1. Hf2V2GeSi in P4mm, neutral vanadium self-interstitial, 24-atom host supercell: r²SCAN electronic density of states near the Fermi level (within about 0.4 eV) 0.483 states/eV per atom